Calculated properties

r2SCAN gives ordered Mg2Cd0.5Hg0.5BeSe4 in Pm, monoclinic a mean distance from the Be site to its 4 nearest neighbours of 2.384 Å.